r2SCAN+D3(BJ)-ATM gives the (112̄0) facet of rhombohedral InGaF₆ (space group R3̄, no. 148) (5.2 Å film) an electron affinity of 5.54 eV.
DFT-PBEsol gives La3Ir8In (space group R3m) a DOS within ~0.4 eV of E_F of 0.946 states/eV per atom.
DFT-PBEsol predicts that orthorhombic Al₂B₃As₃Sb₂ (space group Imm2, no. 44) has a minimum optical phonon frequency ω_min at the Γ point (imaginary modes negative) of 51.53 cm^-1.
DFT-r2SCAN predicts that trigonal nickel monoselenide (space group P3̄m1, no. 164) has a DOS within ~0.4 eV of E_F of 0.824 states/eV per atom.
DFT-HSE06 gives a neutral La monovacancy (site 2 of 2) in orthorhombic La₃ScO₆ (space group Amm2, no. 38) (30-atom cell) (remark: doubtful) a total spin moment per cell of 3 μB.
DFT-PBEsol predicts that a neutral Al antisite on the Ru site (next to 8 Al, 1 Ni and 5 Ru) in tetragonal Ru₂NiAl₂ (space group I4mm, no. 107) (25-atom cell, from the pure elements) has an energy of formation of 0.29 eV.
MS0 predicts that a substitutional Ge impurity at the Al site in monoclinic Li₅AlS₄ (space group P2₁/m, no. 11) (1 in 4) (remark: doubtful: it includes the strain energy of another functional's geometry) has a substitutional energy of 3.58 eV.
DFT-HSE06 gives triclinic Os₄Sb₄Te₃S (space group P1, no. 1) (remark: doubtful: two programs disagree under PBEsol) a heat of formation of -0.25 eV atom⁻¹.